{"formula": "Sc2CSe", "sg": "R3m", "case": "(11-20) surface, 7.6 Å film", "xc": "PBE", "E_surf [J/m²]": 0.66}
{"formula": "LaNiZn(10-10) slab", "sg": "P-62m, hexagonal", "case": "12.6 Å film", "xc": "LDA", "remark": "doubtful: it includes the strain energy of another functional's geometry", "E_surf [J/m²]": 1.39}
{"formula": "ordered Mg0.5Zn0.5O(11-20) slab", "sg": "R3m, rhombohedral", "case": "4.8 Å film", "xc": "PBEsol", "E_surf [J/m²]": 1.25}
{"formula": "Ti2NbCN2(001) slab", "sg": "Immm, orthorhombic", "case": "13.7 Å film", "xc": "SevenNet-0 (machine-learned potential)", "E_surf [J/m²]": 2.40}
{"formula": "A7 Sb(0001) slab", "case": "3.7 Å film", "xc": "PBEsol", "E_surf [J/m²]": 0.27}
{"formula": "hcp Au(0001) slab", "case": "17.0 Å film", "xc": "PBE", "remark": "doubtful: it includes the strain energy of another functional's geometry", "E_surf [J/m²]": 0.65, "experimental value": "Au (fcc, Fm-3m): mean surface energy = 1.4 J/m² (solid surface tension)"}
{"formula": "NiAs-type PtBi(10-10) slab", "case": "3.8 Å film", "xc": "SevenNet-0 (machine-learned potential)", "E_surf [J/m²]": 0.52}
{"formula": "ThAgPO(100) slab", "sg": "P4/nmm, tetragonal", "case": "7.9 Å film", "xc": "MACE-MPA-0 (machine-learned potential)", "E_surf [J/m²]": 1.28}
{"formula": "anticotunnite Na2S(001) slab", "case": "16.6 Å film", "xc": "MACE-MPA-0+D3(BJ) (machine-learned potential)", "E_surf [J/m²]": 0.69}
{"formula": "InGa2AlSb4", "sg": "P3m1", "case": "(11-20) surface, 4.4 Å film", "xc": "PET-MAD-S 1.6+D3(BJ) (machine-learned potential)", "E_surf [J/m²]": 0.55}
{"formula": "RuRhCoAl3(010) slab", "sg": "Amm2, orthorhombic", "case": "6.2 Å film", "xc": "PBE", "remark": "doubtful: it includes the strain energy of another functional's geometry", "E_surf [J/m²]": 2.34}
{"formula": "RbFe2As2", "sg": "I4/mmm", "case": "(101) surface, 10.7 Å film", "xc": "MACE-MPA-0 (machine-learned potential)", "E_surf [J/m²]": 0.73}
{"formula": "Mn2InB2(100) slab", "sg": "Cmmm, orthorhombic", "case": "7.2 Å film", "xc": "PBEsol", "remark": "doubtful", "E_surf [J/m²]": 2.89}
{"formula": "Cs2NaInCl6", "sg": "Fm-3m", "case": "(110) surface, 11.1 Å film", "xc": "PBEsol", "E_surf [J/m²]": 0.20}
{"formula": "HfNb2CN2(010) slab", "sg": "Imm2, orthorhombic", "case": "8.8 Å film", "xc": "PET-OMat-S (machine-learned potential)", "E_surf [J/m²]": 1.24}
{"formula": "In3P2As(010) slab", "sg": "Imm2, orthorhombic", "case": "12.6 Å film", "xc": "PW91", "remark": "doubtful: it includes the strain energy of another functional's geometry", "E_surf [J/m²]": 0.63}
{"formula": "vacancy-ordered double perovskite Cs2SnBr6(111) slab", "sg": "Fm-3m, cubic", "case": "6.2 Å film", "xc": "PET-OMat-S (machine-learned potential)", "E_surf [J/m²]": 0.04}
{"formula": "ordered Ta0.5Nb0.5P(010) slab", "sg": "Imm2, orthorhombic", "case": "5.0 Å film", "xc": "PBEsol", "E_surf [J/m²]": 3.02}
{"formula": "Ta6Mo(001) slab", "sg": "C2/m, monoclinic", "case": "7.2 Å film", "xc": "PET-OMat-S (machine-learned potential)", "E_surf [J/m²]": 2.70}
{"formula": "CuZnSn(110) slab", "sg": "Fmmm, orthorhombic", "case": "6.8 Å film", "xc": "PBEsol", "remark": "doubtful: it includes the strain energy of another functional's geometry", "E_surf [J/m²]": 1.03}
{"formula": "ordered Ga0.6Al0.4P(11-20) slab", "sg": "R3m, rhombohedral", "case": "5.8 Å film", "xc": "PBE", "E_surf [J/m²]": 0.85}
{"formula": "InTe(010) slab", "sg": "C2/m, monoclinic", "case": "8.8 Å film", "xc": "PW91", "remark": "doubtful: it includes the strain energy of another functional's geometry", "E_surf [J/m²]": 0.06}
{"formula": "antifluorite Li2Se(111) slab", "sg": "Fm-3m, cubic", "case": "10.3 Å film", "xc": "PET-OMat-S (machine-learned potential)", "E_surf [J/m²]": 0.28}
{"formula": "Ba2CdAs2(100) slab", "sg": "Cmc2_1, orthorhombic", "case": "6.8 Å film", "xc": "PBEsol", "E_surf [J/m²]": 0.84}
{"formula": "L21 MnCo2Ge(110) slab", "case": "4.0 Å film", "xc": "PET-OMat-S (machine-learned potential)", "E_surf [J/m²]": 1.88}
{"formula": "AuCuSn2", "sg": "P-3m1", "case": "(10-10) surface, 14.7 Å film", "xc": "PET-OMAD-S (machine-learned potential)", "E_surf [J/m²]": 0.75}
{"formula": "zinc-blende AlSb(110) slab", "case": "11.0 Å film", "xc": "PBEsol", "remark": "doubtful: it includes the strain energy of another functional's geometry", "E_surf [J/m²]": 0.64}
{"formula": "Ti3GaAl2", "sg": "P2/m", "case": "(001) surface, 13.9 Å film", "xc": "MACE-MPA-0 (machine-learned potential)", "E_surf [J/m²]": 1.58}
{"formula": "half-Heusler HfNiSi(110) slab", "case": "4.0 Å film", "xc": "PW91", "remark": "doubtful: it includes the strain energy of another functional's geometry", "E_surf [J/m²]": 2.30}
{"formula": "Fe(110) slab", "sg": "Im-3m, cubic", "case": "13.6 Å film", "xc": "MACE-MPA-0 (machine-learned potential)", "E_surf [J/m²]": 2.33, "experimental value": "Fe (α (bcc), Im-3m): mean surface energy = 2.2 J/m²"}
{"formula": "α-SnS", "sg": "Pnma", "case": "(010) surface, 4.0 Å film", "xc": "LDA", "E_surf [J/m²]": 0.46}
{"formula": "Ge2BiSbTe5(010) slab", "sg": "Cm, monoclinic", "case": "6.1 Å film", "xc": "PET-MAD-S 1.6 (machine-learned potential)", "E_surf [J/m²]": 0.08}